Computed values

## Ba5SrTiO8 in Immm
HSE06 results
hole mass (harmonic mean over directions): 1.070 m_e

## VZn₂AcN₄ in I4̄2m
r2SCAN results
hole mass (harmonic mean over directions): 0.696 m_e

## La₂Si₂O₇ in C2/m
PBEsol results
remark: doubtful
hole mass (harmonic mean over directions): 1.272 m_e

## NaRbTeBr₆ in P312
r2SCAN results
remark: doubtful
hole mass (harmonic mean over directions): 4.875 m_e

## AlHg₂CuS₄ in I4̄
SCAN results
hole mass (harmonic mean over directions): 0.298 m_e

## KCuH2 in I-42d
PBEsol results
hole mass (harmonic mean over directions): 0.605 m_e
shear modulus (Hill average): 16.34 GPa
Young's modulus (Hill average): 42.44 GPa
elastic constant C11: 72.50 GPa
elastic constant C12: 11.19 GPa
elastic constant C13: 26.33 GPa

## Cs2CdGeS2O2 in C2
HSE06 results
hole mass (harmonic mean over directions): 1.391 m_e

## GeGaSbSe in P3m1, freestanding sheet, 1 layer
rVV10 results
hole mass (harmonic mean over directions): 0.120 m_e

## Ta₄Sc₂LuYO₁₆ in C2
r2SCAN results
hole mass (harmonic mean over directions): 2.095 m_e
energy of mixing from LuScTa2O8 and YScTa2O8 in the C2 structure: 0.157 meV/atom

## AlAsO4 in P21
r2SCAN results
remark: doubtful
hole mass (harmonic mean over directions): 3.510 m_e

## TiHfCd₂O₆ in R3
HLE17 results
remark: doubtful
hole mass (harmonic mean over directions): 2.027 m_e

## Zr₂HfY₄O₁₂ in P1̄
r2SCAN-L results
remark: doubtful
hole mass (harmonic mean over directions): 2.129 m_e

## Mg3BeC2 in Pn-3m
HSE06 results
hole mass (harmonic mean over directions): 0.375 m_e

## ZnHgSe2 in Cm
r2SCAN results
hole mass (harmonic mean over directions): 0.109 m_e

## Al5P2As2Sb in Cm
optB86b-vdW results
hole mass (harmonic mean over directions): 0.359 m_e

## CsLiCdTe2 in I-4m2
r2SCAN results
hole mass (harmonic mean over directions): 0.536 m_e

## Al₂Ag₂SSe₃ in C2
LDA results
hole mass (harmonic mean over directions): 0.397 m_e

## beta-PbO in Pbcm
rev-vdW-DF2 results
remark: doubtful
hole mass (harmonic mean over directions): 2.203 m_e

## Sc₄SeS₃Te₂ in Cm
LDA results
remark: doubtful: the gap is so narrow that the bands may be inverted
hole mass (harmonic mean over directions): 0.426 m_e

## MoNiO₄ in Cmcm
r2SCAN+rVV10 results
remark: doubtful
hole mass (harmonic mean over directions): 2.234 m_e

## Sr2Te3Se3 in Cm
mTASK results
remark: doubtful
hole mass (harmonic mean over directions): 0.563 m_e

## CdV₂Br₆ in C2/m
r2SCAN+D3(BJ) results
remark: doubtful
hole mass (harmonic mean over directions): 5.129 m_e

## IrCuK₂H₆ in P3̄m1
vdW-DF3-opt1 results
remark: doubtful
hole mass (harmonic mean over directions): 2.042 m_e

## Hg₂Mg₂TeSe₃ in Pm
r2SCAN results
remark: doubtful
hole mass (harmonic mean over directions): 0.266 m_e

## ordered GaSe₀.₅S₀.₅ in R3m, freestanding sheet, 3 layers
rev-vdW-DF2 results
hole mass (harmonic mean over directions): 3.071 m_e

## K4Pt2Te3Se in Cm
PBEsol results
hole mass (harmonic mean over directions): 1.428 m_e
energy of mixing from K2PtTe2 and K2PtSe2 in the Immm structure: 9.330 meV/atom

## Al₃InP₂Sb₂ in C2
HLE16 results
hole mass (harmonic mean over directions): 0.297 m_e

## Y6S3Te2Se4 in P1
rev-vdW-DF2 results
hole mass (harmonic mean over directions): 0.956 m_e
energy of mixing from Y2SSe2 and Y2STe2 in the R3m structure: 12.62 meV/atom

## Cu₂LiCsBr₄ in I222
LDA results
hole mass (harmonic mean over directions): 1.801 m_e

## YAgS2 in P3m1
LDA results
hole mass (harmonic mean over directions): 0.530 m_e

## ordered WSe₁.₅Te₀.₅ in P2/m, freestanding sheet, 1 layer
rVV10 results
hole mass (harmonic mean over directions): 0.476 m_e

## Sn₃S₄Se₂ in R3
MS-PBEl results
remark: doubtful
hole mass (harmonic mean over directions): 0.654 m_e